Computed values

At the PET-MAD-S 1.6 (machine-learned potential) level, orthorhombic W2CuPd3 [Pmm2, No. 25] shows a lowest zone-center optical phonon frequency (negative if imaginary) of 58.66 cm⁻¹. At the MACE-MPA-0 (machine-learned potential) level, Hf5Hg [P4/mmm] shows a lowest zone-center optical phonon frequency (negative if imaginary) of 47.27 cm⁻¹. At the SevenNet-l3i5+D3(BJ) (machine-learned potential) level, AlS [Fmm2] shows a lowest zone-center optical phonon frequency (negative if imaginary) of 71.85 cm⁻¹. At the PBEsol level, tetragonal TiAg2In [P4mm, No. 99] shows a lowest zone-center optical phonon frequency (negative if imaginary) of 84.51 cm⁻¹, a phonon-limited in-plane resistivity ρab at 300 K of 22.88 μΩ-cm, a c-axis ρe-ph at 300 K of 27.50 μΩ-cm, an e-ph coupling constant of 0.420 and an electron mean free path (EMFP) at 300 K of 5.943 nm. At the PET-MAD-S 1.6 (machine-learned potential) level, tetragonal MgZr3 [I4/mmm, No. 139] (-1.5% equibiaxial strain in (001)) shows a lowest zone-center optical phonon frequency (negative if imaginary) of 59.53 cm⁻¹. At the r²SCAN level, rhombohedral Cd3Hg2SeTe4 [R3m, No. 160] (under biaxial strain of -2.4% in the (10-10) plane, other dimensions fixed) shows a lowest zone-center optical phonon frequency (negative if imaginary) of 14.14 cm⁻¹. According to PBEsol, monoclinic BaSrBi10 [C2/m, No. 12] (+2.25% shear deformation between [010] and [100]) has a lowest zone-center optical phonon frequency (negative if imaginary) of 16.96 cm⁻¹. According to r²SCAN, GeSi5C5Sn [P3m1] (at 5 GPa) has a lowest zone-center optical phonon frequency (negative if imaginary) of 75.76 cm⁻¹.